Calculated properties

Calculations on In2(CH3)4(B12H12) [No. 2] with r2SCAN+rVV10 yield a highest Γ-point phonon frequency without LO–TO splitting of 3164 cm-1, a position of the strongest Raman peak between 700 and 1400 cm⁻¹ of 758 cm-1, a scattering efficiency S of the strongest band at Raman shifts from 700 to 1400 cm⁻¹ of 141.4 10⁻⁹ per cm and steradian, a total Raman efficiency S_tot in the 700–1400 cm⁻¹ window without LO lines of 367.4 10⁻⁹ per cm and steradian and an area of the most intense Raman band in the 700–1400 cm⁻¹ range as a percentage of the full-spectrum area of 9 %.

Calculations on demicheleite-(Cl) (BiSCl) with r2SCAN+rVV10 yield a highest Γ-point phonon frequency without LO–TO splitting of 304 cm-1, a position of the strongest Raman peak between 120 and 400 cm⁻¹ of 289 cm-1, a scattering efficiency S of the strongest band at Raman shifts from 120 to 400 cm⁻¹ of 2461.7 10⁻⁹ per cm and steradian, a total Raman efficiency S_tot in the 120–400 cm⁻¹ window without LO lines of 5643.0 10⁻⁹ per cm and steradian and an area of the most intense Raman band in the 120–400 cm⁻¹ range as a percentage of the full-spectrum area of 28 %.